DFT results

1. trigonal Fe5Ge2Te2 in P-3m1, no. 164: r²SCAN formation energy -0.03 eV/atom
2. monoclinic BiSbS3 in C2/m, no. 12: r²SCAN volume 27.4 Å³/atom
3. monoclinic Na2NiTiO4 in C2/c, no. 15: r2SCAN+U, with HSE06's ε∞ static dielectric constant 16.9
4. PtGeO4 in P2/m: r²SCAN volume 10.1 Å³/atom
5. orthorhombic ordered SnSb0.5As1.5 in Immm, no. 71, (010) facet: DFT-LDA work function 4.41 eV
6. monoclinic ordered Zr0.25Ti0.75O2 in P2/c, no. 13: HSE electronic permittivity 5.48, lowest optical vibration at Γ 106 cm⁻¹, highest vibration at Γ, with the longitudinal shift 889 cm⁻¹
7. AlTeBr in Pbca: r²SCAN electron effective mass 0.83 m_e
8. ZnAl2SiN4 in P-42m, (110) surface: r²SCAN surface energy 2.29 J/m2
9. KAgGaAlO4 in P21: HSE theoretical band gap 3.12 eV
10. triclinic SmHgW2O8 in P-1, no. 2, (110) facet: r2SCAN+rVV10 surface energy 0.83 J/m2
11. orthorhombic ordered Ga2Ge0.5Si0.5As2 in Imm2, no. 44: HSE theoretical band gap 1.58 eV
12. ilmenite-type ZnTiO3 in R-3: r2SCANh electronic permittivity 4.94, lowest optical vibration at Γ 140 cm⁻¹, highest vibration at Γ, with the longitudinal shift 786 cm⁻¹